[HSE06] O interstitial near the amorphous Al₂O₃/amorphous InGaZnO₄ interface, 6.0 Å into the amorphous InGaZnO4 from interface 2, bonded to 2 O at charge +2, bonded to 1 Ga + 3 In + 1 Zn at charge -2 (remark: one site in one model; includes a wider rearrangement of the stack; the defect moves or rebonds away from this site; not converged with the cell's size; this method missed its lab check): transition level above valence band of amorphous InGaZnO4 (+2/0) = 1.20 eV, transition level below conduction band of amorphous InGaZnO4 (+2/0) = 1.42 eV, transition level above valence band of amorphous Al2O3 (+2/0) = 1.13 eV, transition level below conduction band of amorphous Al2O3 (+2/0) = 4.31 eV
[HISS] gallium substituting for silicon near the interface of amorphous SiO₂ on amorphous InGaZnO₄, 5.7 Å into the amorphous SiO2 from interface 2, at a site bonded to 4 O (remark: one site in one model; a metastable level in HSE06; the same calculation in HSE06 missed its lab check): transition level above valence band of amorphous InGaZnO4 (0/-1) = 1.24 eV